Calculated properties

hexagonal MgSn (space group P-6m2), on the lattice of InSn | PBEsol+SOC | calculated bandgap energy: 0.00 eV
monoclinic AgGaSe2 (AGSe) (space group C2) | DFT-PBEsol | calculated bandgap energy: 0.00 eV; vs observed: AgGaSe2 (I-42d): band gap = 1.8 eV
cubic CuPd2Zn (space group Fm-3m), on the lattice of MgPd2Cu | DFT-HSE06 | calculated bandgap energy: 0.00 eV
trigonal OTi6 (space group P-31m), +1% biaxial strain in the (11-20) plane | DFT-HSE06 | calculated bandgap energy: 0.00 eV
monoclinic BiLaLi2Te4 (space group P2/m), on the lattice of Li2YBiTe4 | HISS+SOC | calculated bandgap energy: 1.26 eV
cubic Al4NbZr (space group F-43m), +0.5% biaxial strain in the (001) plane | DFT-HSE06 | calculated bandgap energy: 0.00 eV
rhombohedral Ag3Mg2Ni (space group R-3m), on the lattice of Mg2NiCu3 | DFT (LDA) | calculated bandgap energy: 0.00 eV
cubic Cs2O6RuSr (space group Fm-3m) | DFT-HSE06 | calculated bandgap energy: 1.47 eV
tetragonal ordered In0.2Al0.8Sb (space group I-4m2), -2.4% biaxial strain in the (001) plane | HSE03 | calculated bandgap energy: 1.33 eV
orthorhombic NbTiZn (space group Imm2), on the lattice of TiNbAl | DFT-PBEsol | calculated bandgap energy: 0.00 eV
trigonal BrH3Sr2 (space group P-3m1) | DD-RSH-CAM | calculated bandgap energy: 3.93 eV
wolframite-type InVO4 (space group P2/c), +0.75% biaxial strain in the (100) plane | DFT-r2SCAN | calculated bandgap energy: 1.94 eV